hexagonal CsBeP (P63/mmc, No. 194) was studied in r2SCAN (remark: without LO-TO splitting), where its maximum zone-center phonon frequency (no LO-TO splitting) equals 568 cm^-1.
Within PBEsol, hexagonal Sc2TeSe (P-6m2, No. 187) (remark: without LO-TO splitting) is found to have a maximum zone-center phonon frequency (no LO-TO splitting) of 253 cm^-1.
monoclinic GeSi3O8 (C2/m, No. 12) was studied in PBEsol (remark: without LO-TO splitting), where its maximum zone-center phonon frequency (no LO-TO splitting) equals 898 cm^-1.
BaPbCdO2Br2 (Cm) was studied in HSE06 (remark: without LO-TO splitting), where its maximum zone-center phonon frequency (no LO-TO splitting) equals 504 cm^-1.
Within PBEsol, MgH2 (Fm-3m) (remark: without LO-TO splitting) is found to have a maximum zone-center phonon frequency (no LO-TO splitting) of 1128 cm^-1.
cubic TiCu3 (Fm-3m, No. 225) (at the lattice parameters of VCu3) was studied in MACE-MPA-0 (machine-learned potential) (remark: without LO-TO splitting), where its maximum zone-center phonon frequency (no LO-TO splitting) equals 265 cm^-1.
Within PBEsol, SnSbO2I (I4mm) (remark: without LO-TO splitting) is found to have a maximum zone-center phonon frequency (no LO-TO splitting) of 387 cm^-1.
tetragonal Na2TlPSe4 (I-42m, No. 121) was studied in LDA (remark: without LO-TO splitting), where its maximum zone-center phonon frequency (no LO-TO splitting) equals 414 cm^-1.
In2Ga2AlP5 (Imm2) was studied in PET-OMAD-S+D3(BJ) (machine-learned potential) (remark: without LO-TO splitting), where its maximum zone-center phonon frequency (no LO-TO splitting) equals 437 cm^-1.
orthorhombic BaLaCuS2Se (Cmcm, No. 63) was studied in PET-MAD-S 1.6 (machine-learned potential) (remark: without LO-TO splitting), where its maximum zone-center phonon frequency (no LO-TO splitting) equals 272 cm^-1.
Within PBEsol, rhombohedral CsCO3 (R-3c, No. 167) (remark: without LO-TO splitting) is found to have a maximum zone-center phonon frequency (no LO-TO splitting) of 1429 cm^-1.
hexagonal SnWS4 (P-6m2, No. 187) was studied in rVV10 (remark: without LO-TO splitting), where its maximum zone-center phonon frequency (no LO-TO splitting) equals 389 cm^-1.
monoclinic Mg2ZnO3 (Cc, No. 9) (biaxially strained by -2.4% in the (001) plane) was studied in PBEsol (remark: without LO-TO splitting), where its maximum zone-center phonon frequency (no LO-TO splitting) equals 568 cm^-1.
trigonal MgCdSSe (P3m1, No. 156) (2 GPa) was studied in r2SCAN (remark: without LO-TO splitting), where its maximum zone-center phonon frequency (no LO-TO splitting) equals 345 cm^-1.
tetragonal KLi2CuO2 (I4/mmm, No. 139) was studied in PBEsol (remark: without LO-TO splitting), where its maximum zone-center phonon frequency (no LO-TO splitting) equals 635 cm^-1.
Within PBEsol, Ba2MgIn3 (Cm) (+1.5% biaxial strain in the (001) plane, other dimensions held) (remark: without LO-TO splitting) is found to have a maximum zone-center phonon frequency (no LO-TO splitting) of 207 cm^-1.
rhombohedral Cd2Sc3InO8 (R-3m, No. 166) (biaxially strained by -2.4% in the (0001) plane) was studied in r2SCAN+D3(BJ) (remark: without LO-TO splitting), where its maximum zone-center phonon frequency (no LO-TO splitting) equals 659 cm^-1.
Within HSE06, tetragonal BaZnSi3 (I-4m2, No. 119) (remark: without LO-TO splitting) is found to have a maximum zone-center phonon frequency (no LO-TO splitting) of 365 cm^-1.
Within PBEsol, rhombohedral PdPtH6 (R-3, No. 148) (remark: without LO-TO splitting) is found to have a maximum zone-center phonon frequency (no LO-TO splitting) of 1984 cm^-1.
cubic Ca2Ru (Fm-3m, No. 225) was studied in PET-OMAD-S (machine-learned potential) (remark: without LO-TO splitting), where its maximum zone-center phonon frequency (no LO-TO splitting) equals 188 cm^-1.
Within r2SCAN, monoclinic CaMo2O5 (P21/m, No. 11) (biaxially strained by -1.5% in the (100) plane) (remark: without LO-TO splitting) is found to have a maximum zone-center phonon frequency (no LO-TO splitting) of 859 cm^-1.
Within PET-OMat-S (machine-learned potential), α-SnS (biaxially strained by -2.4% in the (010) plane) (remark: without LO-TO splitting) is found to have a maximum zone-center phonon frequency (no LO-TO splitting) of 278 cm^-1.
cubic Mg3NSb (Pm-3m, No. 221) was studied in r2SCAN (remark: without LO-TO splitting), where its maximum zone-center phonon frequency (no LO-TO splitting) equals 461 cm^-1.
L12 Ni3Fe (Pm-3m) (+2.4% biaxial strain in the (001) plane, other dimensions held) was studied in MACE-MPA-0 (machine-learned potential) (remark: without LO-TO splitting), where its maximum zone-center phonon frequency (no LO-TO splitting) equals 240 cm^-1.